With r²SCAN, we obtain for the intrinsic stacking fault (ISF) on (111) in Ag (Fm-3m) (εxx = εyy = −2%, with x and y in the plane) (remark: rough) an expansion normal to the fault of 0.02 Å.
Calculations on the midpoint of the slip by 1/2[1-11] on (110) in Mo (Im-3m) (in a short supercell) with r²SCAN (remark: rough) yield an expansion normal to the fault of 0.18 Å.
With r²SCAN, we obtain for the IDB* inversion domain boundary on (10-10) in CdS (P6_3mc) (stretched by 3% perpendicular to the plane, with the work term for that constant stress included) an expansion normal to the fault of 0.10 Å.
With r²SCAN, we obtain for the (111) intrinsic stacking fault in a zinc-blende Ga0.75In0.25Sb random alloy (in the absence of segregation) an expansion normal to the fault of 0.032 Å.
Calculations on the (0001) I3 (T2) stacking fault in InN (P6_3mc) with r²SCAN yield an expansion normal to the fault of 0.038 Å and a step in an electron's potential energy across the fault (going towards the cation face) of -0.190 eV.
Calculations on the (111) intrinsic stacking fault in a zinc-blende Ga0.25In0.75As random alloy (in the absence of segregation) with r²SCAN yield an expansion normal to the fault of 0.023 Å.
With r²SCAN, we obtain for the I2 stacking fault on (0001) in Hf (P6_3/mmc) (stretched by 3% perpendicular to the plane, with the work term for that constant stress included) (remark: rough) an expansion normal to the fault of 0.11 Å.
Calculations on the (111) intrinsic stacking fault in a zinc-blende InP0.75As0.25 random alloy (in the absence of segregation) with r²SCAN yield an expansion normal to the fault of 0.018 Å.
With r²SCAN, we obtain for the (111) coherent twin boundary in ZnS (F-43m) (rotation twin, +3% strain along the plane normal (tension positive), mechanical work at that constant stress taken into account) an expansion normal to the fault of 0.006 Å and a step in an electron's potential energy across the fault (going towards the cation face) of 0.008 eV.
With r²SCAN, we obtain for the antiphase boundary on (110) in SiC (F-43m) (after sliding sideways from the ideal structure, under 2% tensile biaxial strain in the plane) an expansion normal to the fault of 0.082 Å.
Calculations on the intrinsic SF on (111) in a disordered face-centred cubic Cu0.75Zn0.25 alloy (in the absence of segregation) with r²SCAN (remark: rough) yield an expansion normal to the fault of 0.01 Å.
With r²SCAN, we obtain for the antiphase boundary on (112) in InP (F-43m) (after sliding sideways from the ideal structure, mean of two inequivalent boundaries) an expansion normal to the fault of -0.012 Å.
With r²SCAN, we obtain for the antiphase domain boundary on (110) in GaP (F-43m) (with in-plane displacement from the ideal configuration, n-type, carrier density 10×10²⁰ cm⁻³) an expansion normal to the fault of 0.049 Å.
Calculations on the shifted (110) antiphase boundary in BAs (F-43m) with r²SCAN yield an expansion normal to the fault of 0.302 Å.
With r²SCAN, we obtain for the antiphase domain boundary on (110) in GaAs (F-43m) (translated parallel to the fault from the ideal position, compressed 3% perpendicular to it at constant stress, mechanical work included) an expansion normal to the fault of 0.038 Å.
Calculations on the (111) coherent twin boundary in Ru (Fm-3m) (εxx = εyy = −2%, with x and y in the plane) with r²SCAN (remark: rough) yield an expansion normal to the fault of -0.04 Å.
Calculations on the intrinsic SF on (111) in a disordered face-centred cubic Cu0.667Zn0.333 alloy (in the absence of segregation) with r²SCAN (remark: rough) yield an expansion normal to the fault of -0.02 Å.
Calculations on the (111) coherent twin boundary in Cu (Fm-3m) (stretched by 3% perpendicular to the plane, with the work term for that constant stress included) with r²SCAN (remark: rough) yield an expansion normal to the fault of 0.00 Å.
Calculations on the (0001) I3 (T2) stacking fault in CdSe (P6_3mc) with r²SCAN yield an expansion normal to the fault of 0.003 Å and a step in an electron's potential energy across the fault (going towards the cation face) of -0.054 eV.
With r²SCAN, we obtain for the extrinsic SF on (111) in AlP (F-43m) an expansion normal to the fault of 0.018 Å and a step in an electron's potential energy across the fault (going towards the cation face) of 0.066 eV.
With r²SCAN, we obtain for the I2 stacking fault on (0001) in AlN (P63mc) an expansion normal to the fault of 0.073 Å and a step in an electron's potential energy across the fault (going towards the cation face) of -0.576 eV.
With r²SCAN, we obtain for the IDB* inversion domain boundary on (10-10) in GaN (P6_3mc) (free-hole density of 2×10²⁰ /cm³) an expansion normal to the fault of 0.046 Å.
Calculations on a disordered bcc W0.917Si0.083 alloy slipped on (110) by half the Burgers vector 1/2[1-11] (in the absence of segregation) with r²SCAN (remark: rough) yield an expansion normal to the fault of 0.16 Å.
With r²SCAN, we obtain for the intrinsic stacking fault on (111) in Al (Fm-3m) (under 2% tensile biaxial strain in the plane) (remark: rough) an expansion normal to the fault of 0.05 Å.
Calculations on the (111) intrinsic stacking fault in a zinc-blende Ga0.75Al0.25As random alloy (in the absence of segregation) with r²SCAN yield an expansion normal to the fault of 0.032 Å.
Calculations on the IDB* inversion domain boundary on (10-10) in BeO (P6_3mc) (compressed by 3% perpendicular to the plane, with the work term for that constant stress included) with r²SCAN yield an expansion normal to the fault of 0.014 Å.
With r²SCAN, we obtain for the (111) coherent twin boundary with a cation twin plane in TaC (Fm-3m) (remark: rough) an expansion normal to the fault of 0.06 Å.
Calculations on the (111) coherent twin boundary in ZnSe (F-43m) (rotation twin, +3% strain along the plane normal (tension positive), mechanical work at that constant stress taken into account) with r²SCAN yield an expansion normal to the fault of 0.008 Å and a step in an electron's potential energy across the fault (going towards the cation face) of 0.005 eV.
With r²SCAN, we obtain for the I2 stacking fault on (0001) in Y (P6_3/mmc) (remark: rough) an expansion normal to the fault of 0.12 Å.
With r²SCAN, we obtain for the (0001) I3 (T2) stacking fault in Mg (P6_3/mmc) (remark: rough) an expansion normal to the fault of 0.03 Å.
Calculations on the (111) coherent twin boundary in C (Fd-3m) with r²SCAN yield an expansion normal to the fault of 0.028 Å.
With r²SCAN, we obtain for the intrinsic SF on (111) in a disordered face-centred cubic Cu0.917Mg0.083 alloy (in the absence of segregation) (remark: rough) an expansion normal to the fault of 0.00 Å.